First-principles data

optB88-vdW gives a (111) slab of Cs2HfCl6 [Fm-3m] (6.0 Å slab) an electron affinity χ of 2.67 eV.

HSE06@PBE gives a (11-20) slab of SnGe2Se2Te [P3m1] (6.2 Å slab) an electron affinity χ of 4.09 eV.

r2SCAN meta-GGA predicts that a (11-20) slab of B4N3P [P3m1] (6.7 Å slab) has an electron affinity χ of 3.53 eV.

HSE06 hybrid DFT gives a 2D form of Sn4S5Se3 (remark: doubtful) an electron affinity χ of 4.91 eV.

rev-vdW-DF2 predicts that a 2D form of BiSbSe3 [R3m] (number of layers: 3) (remark: doubtful) has an electron affinity χ of 5.30 eV.

HSE06@PBE gives a (11-20)-cut slab of GaAlAs2 (~8 Å thick ({110} of the parent cubic lattice), outermost As replaced by Sb) an electron affinity χ of 3.82 eV.

DFT (PBEsol) predicts that the (110) surface of LiI [Fm-3m] (17.0 Å film) has an electron affinity χ of 2.03 eV. Experimentally, LiI (Fm-3m) has an electron affinity of 1.4 eV.

r2SCAN meta-GGA predicts that the (010) surface of Ba3P4 [Fdd2] (13.8 Å film) has an electron affinity χ of 2.18 eV.

HSE06 hybrid DFT gives the (001) surface of CdSbS2Cl [Pnma] (6.4 Å film) an electron affinity χ of 4.22 eV.

DFT (PBE) gives the (100) surface of HInO2 [Pmn21] (8.2 Å film) an electron affinity χ of 4.59 eV.

PBE+rVV10L gives a (100) slab of TaNbO5 [Pmn2_1] (7.7 Å slab) an electron affinity χ of 4.09 eV.

DFT (PBE) gives a (100) slab of In4AlSb5 [Imm2] (6.9 Å slab) an electron affinity χ of 4.32 eV.

DFT (PBE) predicts that a (11-20) slab of 2H-SiC [P6_3mc] (12.3 Å thick hydrogen-passivated film) has an electron affinity χ of 2.33 eV.

optB88-vdW predicts that a 2D form of SnSSe [Cm] (number of layers: 2) (remark: doubtful) has an electron affinity χ of 5.49 eV.

DFT (PBEsol) gives a 2D form of HfZr2Se6 [C2/m] (number of layers: 2) an electron affinity χ of 5.26 eV.

WC predicts that a 2D form of As2Se3 has an electron affinity χ of 3.78 eV.

DFT (PBE) predicts that a (11-20) slab of Ga2SbBi [R3m] (8.9 Å slab) has an electron affinity χ of 3.98 eV.

DFT (PBEsol) gives a (11-20) slab of InGaN2 [P3m1] (8.4 Å slab) an electron affinity χ of 4.70 eV.

HSE06@PBE predicts that a neutral S vacancy in a sheet of WMo2S6 (36-atom cell) has an electron affinity χ of 4.22 eV.

r2SCAN meta-GGA gives a (100) slab of InGa2As3 [I-4m2] (6.2 Å slab) an electron affinity χ of 4.64 eV.

DFT (PBE) predicts that a (110) slab of cubic diamond (C) (5.0 Å thick hydrogen-passivated film) has an electron affinity χ of 1.17 eV.

DFT (PBE) gives a 2D form of CdHgZn2Cl8 an electron affinity χ of 4.87 eV.

HSE06 hybrid DFT predicts that a (110) slab of ScAlN2 [P4/mmm] (4.3 Å slab) has an electron affinity χ of 2.15 eV.

DFT (PBEsol) predicts that a (001) slab of clausthalite (PbSe) (15.4 Å slab) has an electron affinity χ of 3.86 eV. As measured, PbSe (Fm-3m) has an electron affinity of 4.2 eV.